α-cristobalite SiO2(101) surface with 4.9 single silanol groups per nm², band of the antisymmetric C-H stretch of CH3 bonded to C (2 modes per cell) at the reacting site after the step O-SiMe3* + ZnEt2 → O-ZnEt* + SiMe3Et (earlier: SiMe3(NMe2) binds at O-H and loses NMe2 as HNMe2), cell area 1.6 nm² | rev-vdW-DF2 (remark: not checked against measurements; the product may have lower forms) | infrared intensity per cell for polarization perpendicular to the surface 17 km/mol
amorphous In-Ga-Zn-O (In:Ga:Zn = 1:1:2), O atom (of a hydroxyl; neighbours Zn at 1.98 Å (which has 4 O), In at 2.24 Å (6 O), In at 2.39 Å (6 O); H at 0.968 Å; 0.97 Å from the defect) at interstitial H (charge -1; as a hydroxyl; nearest metals Zn at 2.4 Å, In at 2.6 Å, In at 2.7 Å, Ga at 2.9 Å and Zn at 2.9 Å) | r2SCAN ΔSCF (remark: a learned potential made the glass; it may ionize in a larger cell; metals trap two of the electrons, and in HSE06 such forms are almost never as stable as charge +1; includes a lasting rearrangement of the glass; without the cell's charged background, about 0.2 eV higher per unit of positive charge) | ΔEB(O 1s) with respect to the pristine-film O average 1.55 eV
amorphous In-Zn oxide (In:Zn = 5:1), In atom (bonded to 6 O at 2.07 to 2.51 Å), defect-free, quenched sample 6 | r2SCAN (remark: such values missed their lab check, which had only other elements; a learned potential made the glass) | indium-115 quadrupolar coupling C_Q -233 MHz | electric-field-gradient (EFG) asymmetry η 0.67
Ru (P6_3/mmc, no. 194), random substitution of ruthenium by silver, N_defects/N_sites = 12.0/100 | PBEsol | minimum Ag–Ag nearest-neighbor distance 2.65 Å | smallest separation between any silver atom and its nearest ruthenium neighbour 2.60 Å | minimum Ru–Ru nearest-neighbor distance 2.50 Å
acid hydrolysis of the W–O bond in the WO3 cluster model WO2(OH)-OWO2OH by aqueous H3O⁺, explicit solvation by 6 extra waters, 1 molar etchant, hydrolytic mechanism | ωB97M-V/C-PCM//B3LYP-D4 (remark: this method missed its lab check; the metal has fewer neighbors than in many solids, so may react far more easily than its film; the metal may hold too few waters; ωB97M-V's barriers on metals are below measured ones; forms with a further bridge, which can be much lower, were left out) | Gibbs free energy of activation ΔG‡ at 25 °C for the greatest climb from the reactants or any previously reached minimum 64.2 kJ/mol | log10 of the reaction rate per bond in 1/s from the Eyring equation at 25 °C with 1 M etchant 1.5
corundum (Al2O3), C-for-O substitution next to an Y-for-Al substitution (C_O–Y_Al), lowest formation energy configuration for each q | DD-r2SCAN (remark: the supercell may bias an open shell's anisotropy; not checked against measurements) | strain derivative of the formation energy in charge state 0 under tensile biaxial strain in the (001) plane -568 meV/% | strain sensitivity of the defect formation energy under [100] uniaxial tensile stress, signed minimum over orientations (q = 0) -237 meV/% | strain sensitivity of the defect formation energy under [100] uniaxial tensile stress, signed maximum over orientations (q = 0) -169 meV/%
rocksalt MgO with 2 substitutional Y_Mg and 1 V_Mg per 16 f.u., stress-free C2 cell, most stable ordering found, pseudocubic frame with a ≤ b ≤ c | LDA (remark: the same calculation in r2SCAN+rVV10 missed its lab check) | soft-mode wavenumber along a 299 cm⁻¹ | soft-mode frequency along the b axis 292 cm⁻¹ | soft-mode wavenumber along c 292 cm⁻¹ | fractional soft-mode contribution to ε_ion along a 0.12 | relative weight of the soft mode in the phonon part of the permittivity (E ∥ b) 0.12 | Δε_soft/ε_ion along c 0.12
SiC (P6_3mc, no. 186), interstitial boron at the basal 30° Shockley partial with an carbon core, 4H polytype, Burgers vector 1/3⟨1-100⟩, line along ⟨11-20⟩, glide plane (0001), core structure: glide set, with its core atoms paired along the line, one defect per 12.3 Å of line | HSE06 on r2SCAN geometries (remark: not checked against measurements) | most stable charge state at the dislocation core with the Fermi level at mid-gap 1 e | most stable charge state in the bulk with the Fermi level at mid-gap 1 e | +1/-1 charge-state transition energy at the dislocation core, referenced to the bulk valence band edge 2.10 eV | bulk defect level (+3/+2) above Ev 1.02 eV | bulk defect level (+2/+1) above Ev 1.48 eV | bulk defect level (+1/-1) above Ev 2.61 eV
the reaction H2* → 2 H* on Al-terminated Al3Ta(110) precovered with 17.2 Al per nm², 1.4 nm² cell | harmonic transition-state theory on RPBE//rev-vdW-DF2 (remark: a stray imaginary mode, so a lower structure may lie near) | log₁₀ of the forward rate constant kf (s⁻¹) at 200 °C -3.0 | log₁₀ of the forward rate constant kf (s⁻¹) at 300 °C -0.8 | log₁₀ of the forward rate constant kf (s⁻¹) at 400 °C 0.7
amorphous In-Ga-Zn-O (In:Ga:Zn = 2:1:1), O atom (neighbours Ga at 1.81 Å (which has 4 O), Zn at 1.95 Å (4 O), In at 2.04 Å (5 O)), defect-free quenched configuration #5, spectral broadening 1 eV, measured ZnO peak used as the energy calibration standard | r2SCAN with half a core hole (remark: such values missed their lab check; a learned potential made the glass) | oxygen K-edge XAS onset (0.25 Mb cross-section threshold) 531.64 eV | spectral centroid Ec of the oxygen K-edge absorption in the range 528 to 548 eV 539.16 eV | oxygen K-edge absorption peak energy (1st of 4 peaks) 534.0 eV | energy of the 2nd of 4 peaks in the O K-edge XANES 536.5 eV | oxygen K-edge NEXAFS peak position (3rd peak out of 4) 539.1 eV | O K-edge XANES peak energy (peak 4 of 4) 542.3 eV
NiCp(NO) adsorbed on Ni-terminated δ-Ni2Si(100) (axes b < a < c) precovered with 4.8 I per nm², 1.05 nm² cell | RPBE//rev-vdW-DF2 (remark: the same calculation in rev-vdW-DF2 missed its lab check on clean surfaces) | adsorption energy E_ads (negative = bound) 0.70 eV
COOH adsorbed on the (211) face of iridium with an existing adlayer of 1.6 acac/nm², 1.82 nm² cell, acac: acetylacetonate | optB88-vdW//rev-vdW-DF2 (remark: the same calculation in rev-vdW-DF2 missed its lab check on clean surfaces; the layer has a lower arrangement that the search missed; the search may have missed a lower arrangement of the layer) | energy of formation from H2O(g), CH4(g) and H2(g) 0.44 eV
amorphous In-Ga-Zn-O (In:Ga:Zn = 3:1:1), In atom (neighbours O at 2.06, 2.07, 2.12, 2.12 and 2.40 Å; nearest metal Ga at 3.17 Å; 3.98 Å from the defect) at an O vacancy with one H 2.4 Å away (charge 0; as H on metal; the missing O was bonded to 3 In and 1 Ga; the metals nearest to the vacant site are Ga at 1.6 Å, In at 2.3 Å, In at 2.5 Å, In at 3.6 Å and Ga at 3.8 Å) | HSE06 on r2SCAN geometries (remark: not checked against measurements; a learned potential made the glass; it may ionize in a larger cell; this method's Ga and In couplings were 30 to 70% too small in two measured radicals; the isotropic part lacks core polarization; this form is never the stable one in HSE06) | ¹¹⁵In isotropic hyperfine coupling constant 141 MHz | principal value of A(¹¹⁵In) with the smallest magnitude 137 MHz | second-strongest principal hyperfine coupling to the indium-115 nucleus 137 MHz | ¹¹⁵In HFCC (largest-magnitude principal component) 148 MHz
TiF3-NHTi(OH)3 + H3PO4 reaction in water (Ti–N cleavage, cluster model of an oxidized Ti nitride surface), 3 additional explicit waters, etchant concentration 1 mol/L, via initial coordination of the entering group to the metal | PBE0-D3(BJ)/SMD//B3LYP-D4 (remark: this method missed its lab check; no saddle was found, so a constrained structure stands in for it; includes the metal's uptake of water; the metal may hold too few waters; forms with a further bridge, which can be much lower, were left out) | ΔG‡(TS2) with respect to the separated reactants for Ti–N bond scission at 25 °C -55.3 kJ/mol
crystalline InGaZnO4 (R3m) containing 7.7×10²⁰ cm⁻³ of substitutional S on 1.56% of the O positions, separate Ga and Zn layers, neutral dopants (periodic supercell), site neighbored by 1 Ga and 3 Zn, pristine r2SCAN lattice, site symmetry 3m, spin-orbit coupling excluded | TASK on r2SCAN geometries (remark: not checked against measurements; another form is close in energy, and other methods may prefer it) | impurity scattering potential for electrons (rms matrix element times cell volume) at q = 0.60 Å⁻¹ and 1.09 eV from the conduction band edge 21 eV Å³
Si2CN4 (Aea2, no. 41), Ni-for-C substitution (Ni_C) | DD-RSH-CAM (remark: this charge state isn't settled) | nearest-neighbour Ni–N distance, charge state -1 1.77 Å | Ni off-site displacement, q = -1 0.74 Å | nearest-neighbour Ni–N distance, charge state -2 1.72 Å | Ni off-site displacement, q = -2 0.71 Å | nearest-neighbour Ni–N distance, charge state -4 1.82 Å | Ni off-site displacement, q = -4 1.01 Å
adsorbate-free ZrN(100), ordered monolayer of the thiol C18H38S (R-SH → RS* + ½ H2, R = octadecyl), packing density 4.77 molecules/nm², 1 per supercell | r2SCAN+rVV10 on rev-vdW-DF2 geometries (remark: this kind of calculation missed its lab check; such changes were mostly too negative) | change in work function after coating (Δφ) 1.05 eV
Ge, As at a substitutional site next to the O interstitial (As_Ge–O_i), at the measured lattice, charge +1, C1 symmetry, atom: the defect's O, with 2 Ge as neighbours | r2SCAN | maximum eigenvalue of the atom's 3×3 on-site Hessian block (all other atoms frozen) 38.7 eV/Å² | middle eigenvalue of the on-site force-constant matrix with all other atoms held fixed 7.24 eV/Å² | self-force constant along the softest principal axis with the rest of the lattice frozen 0.68 eV/Å²
Pd on Ta's site in amorphous Ni50Ta50, mean over sites | PBEsol on r2SCAN geometries (remark: the same calculation in r2SCAN missed its lab check; a learned potential made the glass; only 2 sites gave a value; sites were chosen for an easy hop of the host's atom) | vacancy-hop activation energy relative to Ta self-diffusion (migration barrier difference minus binding energy) 0.48 eV
homogeneous gas reaction InCl3 + GeH3 → InCl2 + GeH3Cl (abstraction route) | PW6B95-D3(BJ)//ωB97X-D3(BJ) (remark: the same calculation in ωB97M-V missed its lab check on activation energies) | enthalpy of the doublet transition state relative to the separated reactants at 298 K -18.1 kJ/mol
uncovered (110) face of molybdenum, band of the skeletal bend at C bonded to two C, Mo and N (mixed with the Mo-C stretch of C bonded to two C, Mo and N; the highest in wavenumber of 3 such; one mode per cell) at the reacting site after the step aniline → NHPh* + H* (aniline dissociates at a bond to H), cell area 1.1 nm² | rev-vdW-DF2 (remark: such values missed their lab check in r2SCAN+rVV10; the product may have lower forms) | harmonic vibrational frequency 606 cm⁻¹
Au(100) slab, initially bare, with H surface coverage of 11.9 atoms per square nanometre, removal of one surface atom as Au(g), 1.34 nm² surface cell | RPBE//r2SCAN+rVV10 (remark: not checked against measurements; an upper bound) | removal energy of the most easily removed site found, with surface species providing any ligands 2.82 eV
MoPt2-type WPt2 | TASK (remark: not checked against measurements) | ρλ along the a axis at constant λ 5.14 ×10⁻¹⁶ Ω m² | resistivity–mean free path product for transport along b, constant-λ approximation 11.0 ×10⁻¹⁶ Ω m² | ρ₀λ product along c (constant mean free path approximation) 19.5 ×10⁻¹⁶ Ω m² | directionally averaged resistivity–mean free path product, constant-λ approximation 8.91 ×10⁻¹⁶ Ω m²
β-Si3N4(0001) with 6.0 NH2/nm² and 6.0 NH/nm², band of the symmetric N-H stretch of weakly hydrogen-bonded NH2 bonded to Hf and Si (2 modes per cell) at the reacting site after the step N-HfCl3* + N2H4 → N-HfCl2(NHNH2)* + HCl (earlier: HfCl4 binds at N-H and loses Cl as HCl), cell area 1.5 nm² | r2SCAN+rVV10 (remark: such values missed their lab check in r2SCAN+rVV10; the product may have lower forms) | position of the band's lowest-lying mode in the harmonic approximation 3416 cm⁻¹ | harmonic vibrational frequency of the band's highest mode 3446 cm⁻¹ | harmonic IR band position for out-of-plane polarization 3418 cm⁻¹ | band position (harmonic, electric vector parallel to the surface) 3444 cm⁻¹
Si, Bi at a substitutional site next to a native Si interstitial (Bi_Si–Si_i), spin state with total moment 0 μB for defect charge +1 and 1 μB for defect charge 0, metastable form of the defect at charge +1 | HSE06 (remark: it has rearranged away from the named sites; such energies were too low in their lab check) | vertical luminescence energy for conduction-band electron capture, initial defect charge +1 0.79 eV | E_abs for electron photoemission to the conduction band from q = 0 (vertical) 0.86 eV | vertical PL energy, valence band hole captured by the defect at q = 0 0.27 eV | E_opt (vertical), hole photoionization to the valence band from charge +1 0.35 eV
monoclinic ZrO2 (P2_1/c, no. 14), Cl-for-O substitution next to a Si-for-Zr substitution (Cl_O–Si_Zr), charge 0, spin 1/2, on the O site with 3 Zr at a mean 2.09 Å, about C1 symmetry, nucleus: Zr with 7 O at 2.07 to 2.27 Å, 3.18 Å from the atom with the most spin | PBEsol on HSE06 geometries (remark: hardly checked against measurements for such a metal; this charge is never the stable one; much of the isotropic part may be the PAW potential's error; the isotropic part is numerically unsure by about 3 MHz; the orbital term is left out, and may be large; the isotropic part lacks core polarization) | isotropic hyperfine parameter a for zirconium-91 22.4 MHz
GaAs (F-43m), Ge on As's site at the perfect screw dislocation, Burgers vector 1/2⟨110⟩, line along ⟨110⟩, core structure: glide set, reconstructed with a double period, one defect per 16.0 Å of line | r2SCAN (remark: this method missed its lab check in Si) | dislocation binding energy for a Fermi level 0.14 eV above the valence band maximum, positive if attractive 0.62 eV | dislocation binding energy for a Fermi level 0.79 eV above the valence band maximum, positive if attractive 0.51 eV
melt-quenched amorphous InGaZnO4 (quench rate 3 K/ps), O atom (neighbours Ga at 1.90 Å (which has 4 O), Zn at 1.95 Å (4 O), In at 2.18 Å (5 O), In at 2.36 Å (6 O); 2.63 Å from the defect) at an O vacancy (charge 0; the missing O was bonded to 1 In, 1 Ga and 2 Zn; nearest metals Ga at 1.5 Å, Zn at 1.5 Å, In at 2.2 Å, Zn at 2.5 Å and Zn at 3.6 Å) | LAK with a full core hole on r2SCAN geometries (remark: such values missed their lab check; a learned potential made the glass) | change in oxygen K-edge X-ray absorption onset energy from that of the same atom without the defect -0.33 eV | ΔE_centroid (O K-edge XAS, relative to the same atom without the defect) -0.17 eV
carbon-doped InAlP2 (P-4m2) containing 3.4×10²⁰ cm⁻³ of substitutional C_In (3.12% of that sublattice), ordered (non-random) alloy, ordered array of neutral dopants, undoped-host r2SCAN cell, site point group Cs, SOC off | LAK on r2SCAN geometries (remark: not checked against measurements; another form is close in energy, and other methods may prefer it) | theoretical centroid of the majority-spin C p-derived in-gap level, measured from the valence band maximum 0.40 eV | theoretical bottom of the C p in-gap level in the majority-spin channel, referenced to the valence band maximum 0.33 eV | theoretical top of the majority-spin C p level in the gap above the valence band edge 0.44 eV | filling fraction of the majority-spin C p impurity level within the gap 100 % | localisation on C of the majority-spin C p defect level in the gap 31 %
Cl-modified W(110) (4.7 Cl nm⁻² added to the bare surface), recoil ejection of WCl2 from the surface, kick along the outward normal to the group WCl2 as a whole with ligands that it shared with its neighbours, which has 10 W-W and 4 Cl-W bonds to the surface and whose W lies 1.83 Å below the highest atom, 0.85 nm² cell at 0 K | r2SCAN (remark: this method missed its lab check on differences between elements' cohesive energies) | single-point removal energy of neutral WCl2 with no geometry optimization 12.25 eV
N on O's site near the interface of amorphous Al2O3 on β-Ga2O3(-201), site 5.9 Å deep in the β-Ga2O3 layer from interface 1 | HISS (remark: one site in one model; shallow levels aren't counted) | thermodynamically stable charge state with Fermi level at the valence band edge of β-Ga2O3 1 e | stable charge with the Fermi level at the CBM of β-Ga2O3 -1 e
the aqueous cleavage of the Si-H bond of Si-H at a corner of a ten-atom cage cut from silicon and capped with H, as on a (111) face (a cluster model of silicon) by water (helped by NH3), 3 further explicit waters, etchant at 1 mol/L, associative path | ωB97M-V/SMD//B3LYP-D4 (remark: this method missed its lab check) | Gibbs free energy of the reactant complex relative to the separated reactants at 25 °C 29.0 kJ/mol | relative Gibbs energy of TS1 (Si-O bond forming and H transfer, 25 °C, separated reactants taken as zero) 86.0 kJ/mol | G_rel of the 1st intermediate (adduct, T = 25 °C, referenced to separated reactants) 66.1 kJ/mol | ΔG‡(TS2) with respect to the separated reactants for Si–H bond scission at 25 °C 115.9 kJ/mol | ΔG of the second intermediate vs. separated reactants (bond broken, new group bound to the center, 25 °C) 98.5 kJ/mol | Gibbs free energy of the product complex relative to the separated reactants at 25 °C -17.3 kJ/mol